1. BiAuO3 (space group Ama2): SevenNet-l3i5 (machine-learned potential) (remark: without LO-TO splitting) highest zone-center phonon 616 cm⁻¹
2. In$_{3}$PAs$_{2}$ (space group I-4m2), (100) face, d$_{slab}$ = 8.5 Å: revTPSS (remark: doubtful: it includes the strain energy of another functional's geometry) surface energy 0.49 J/m²
3. InAlPAs (space group Pmm2): PBE0@PBE computed band gap 2.41 eV
4. TaNbN2 (space group Imm2), (010) surface, 4.3 Å film: LDA surface energy 3.97 J/m²
5. Hf$_{2}$Sn$_{2}$Se$_{5}$S$_{3}$, freestanding sheet: PBEsol energy of mixing from HfSnSe4 and HfSnS4 as such sheets -1.905 meV/atom
6. LaIn$_{2}$ScO$_{6}$ (space group R3): optB88-vdW formation energy -2.79 eV per atom
7. ScAlN$_{2}$ (space group C2/m): r²SCAN (remark: doubtful: it includes the strain energy of another functional's geometry) formation energy -1.68 eV per atom
8. rock-salt VC (space group Fm-3m), vanadium-site Mo ($\mathrm{Mo_{V}}$), 1 out of 16: LAK density of states within about 0.4 eV of the Fermi level 0.530 states/eV per atom